Computed values

LDA run on Ag2PdF4 (P21/c), (010) surface, 13.1 Å film (remark: doubtful: it includes the strain energy of another functional's geometry) finished: surface energy σ = 0.67 J/m^2
r²SCAN run on Ir2Rh (I4/mmm, no. 139), (100) facet, t_film = 4.0 Å (remark: doubtful) finished: D(E) averaged from about 0.2 eV below to about 0.2 eV above EF = 1.756 states/eV per atom
HISS run on PtNi4 (I4/m), (110) surface, 8.0 Å film (remark: doubtful: it includes the strain energy of another functional's geometry) finished: surface energy σ = 1.33 J/m^2
vdW-DF3-opt2 run on Cu5Sn (R32, no. 155) finished: D(E) averaged from about 0.4 eV below to about 0.4 eV above EF = 0.294 states/eV per atom
MACE-MPA-0+D3(BJ) (machine-learned potential) run on AsBi2Ca4O12P (Cm, no. 8) finished: formation energy from the elements = -2.57 eV atom⁻¹
MACE-MPA-0 (machine-learned potential) run on CoCr7 (Im-3m, no. 229), dopants far apart finished: binding energy Eb of the defect pair (negative for attraction) = -0.133 eV
GGA-PBEsol run on ClF2NaSn (P2_1/m, no. 11), (001) facet, t_film = 7.7 Å finished: ionization potential = 5.99 eV
r²SCAN run on GaMgO4Sc (R3m, no. 160), Li_Mg, sublattice concentration 1/4 finished: calculated largest energy gap near the Fermi level = 3.797 eV, calculated energy separation between the highest filled and lowest empty states = 0.000 eV
r²SCAN run on calcium chloride (CaCl2), slab cut parallel to the (101) plane, ~14 Å thick, outermost Cl replaced by Br finished: electron affinity = 2.12 eV
OFR2 run on GeTa2 (I4/mcm, no. 140), neutral N_i, 24-atom cell, Ta-rich growth conditions (remark: doubtful: it includes the strain energy of another functional's geometry) finished: formation enthalpy = -0.78 eV
PBEsol+DMFT run on AuV (P2_1/m, no. 11), (100) facet, t_film = 5.5 Å finished: long-time d-shell moment in the paramagnet (maximum over sites) = 0.662 Bohr magnetons, maximum instantaneous local moment of a d shell = 2.065 Bohr magnetons, quasiparticle mass enhancement = 1.456
evGW0@r2SCAN run on Ga4InSb5 (Imm2, no. 44) finished: calculated VBM–CBM gap = 0.80 eV
r2SCAN+SOC run on Au4Cu5Zn (C2/m, no. 12), (110) facet, t_film = 11.2 Å finished: work function = 4.75 eV
HSE run on CuLaMgZn (F-43m, no. 216) (remark: doubtful: it includes the strain energy of another functional's geometry) finished: formation energy from the elements = -0.27 eV atom⁻¹
r²SCAN run on MgNi6Ti5 (C2/m, no. 12), neutral V_Ti (site 2 of 3), 24-atom simulation cell, with respect to the elemental phases finished: formation enthalpy = 1.93 eV
HSE run on Cs2H2Pd (Pnnm, no. 58), (001) facet, t_film = 13.6 Å finished: calculated VBM–CBM gap = 2.24 eV